We ran r²SCAN on V3RhPt4 (space group Amm2) (at 12 GPa) and found that its calculated E_gap is 0.00 eV.